Computed values

## polar o-phase (Pca21) HfO2 (111) film with 6 layers of metal ions and vacuum on both sides, polar axis c, with 1 × (OH⁻ added on the positive face and H⁺ added on the negative face), doped with 2 N for O and 1 O vacancy per 45 Å² cell, dopants in the middle layers
one-shot HSE06 on r2SCAN+rVV10 orbitals and geometries results
remark: not checked against measurements; the doped film is only metastable
energy of solution of nitrogen from NH3, releasing H2O: 3.006 eV per N

## a free-standing (10-10) film of 6 cation layers cut from wurtzite (P63mc) ZnO, 2×1 cell, bare, doped with 2 N for O and 1 O vacancy per 34 Å² cell, dopants in the second cation layer
PBEsol on r2SCAN+rVV10 geometries results
remark: not checked against measurements
energy of solution of nitrogen from NH3, releasing H2O: 2.331 eV per N
doping-induced shift of the dopant-side vacuum level relative to the far-side vacuum level: -0.37 eV

## free-standing rutile (P42/mnm) SnO2(110) slab with 6 cation layers, 2×1 surface cell, unpassivated, 2 N substituting O plus 1 O vacancy per 43 Å² cell, dopants in the outermost cation layer
r2SCAN on r2SCAN+rVV10 geometries results
remark: not checked against measurements
energy of solution of nitrogen from NH3, releasing H2O: 1.780 eV per N
doping-induced shift of the dopant-side vacuum level relative to the far-side vacuum level: -0.50 eV

## a free-standing (111) film of 6 cation layers cut from polar orthorhombic (Pca21) Hf0.5Zr0.5O2, polar axis c, Hf and Zr in alternate planes, with 1 × (OH⁻ added on the positive face and H⁺ added on the negative face), doped with 2 N for O and 1 O vacancy per 45 Å² cell, dopants in the outermost cation layer at the polarization's positive face
PBEsol on r2SCAN+rVV10 geometries results
remark: not checked against measurements; includes a lasting rearrangement of the host
energy of solution of nitrogen from NH3, releasing H2O: 1.918 eV per N